Task: estimate the r2SCAN+rVV10 result for As<sub>2</sub>O<sub>3</sub> in Fdd2.
Answer: theoretical smallest direct gap 4.18 eV
Experiment gives As2O3 (monoclinic, P21/c) a band gap of 4.0 eV.

Task: estimate the HSE06 result for Li<sub>2</sub>ZrBr<sub>4</sub>Cl<sub>2</sub> in Cc.
Answer: theoretical smallest direct gap 3.99 eV

Q: What does r2SCAN give for ZnS<sub>2</sub>O<sub>7</sub> in C2?
A: The theoretical smallest direct gap is 5.64 eV.

Task: estimate the HSE06 result for HfTiN2Br2 in Pmmn.
Answer: theoretical smallest direct gap 0.92 eV

Task: estimate the PBEsol result for AgAuS in Pbcm.
Answer: theoretical smallest direct gap 1.56 eV

Q: What does HSE06 give for TlLaTe<sub>2</sub> in Fm-3m?
A: The theoretical smallest direct gap is 1.39 eV.

Task: estimate the r2SCAN+rVV10 result for HgAu2SnSe4 in I-4.
Answer: theoretical smallest direct gap 1.72 eV

Task: estimate the HSE06 result for CdZn(SeCN)<sub>4</sub> in I-4.
Answer: theoretical smallest direct gap 4.45 eV

Q: What does r2SCAN give for Na<sub>2</sub>AgSbS<sub>4</sub> in I-4?
A: The theoretical smallest direct gap is 1.83 eV.

Q: What does HSE06 give for Cd<sub>4</sub>I<sub>5</sub>Cl in P3m1?
A: The theoretical smallest direct gap is 2.76 eV.

Q: What does r2SCAN give for orthorhombic Mg2MnH7 in Pmn21?
A: The theoretical smallest direct gap is 2.43 eV.

Task: estimate the HSE06 result for Sr2BiTaO6 in R3.
Answer: theoretical smallest direct gap 4.23 eV, density ρ 7.22 g/cm³ and formation energy with respect to competing phases 50 meV atom⁻¹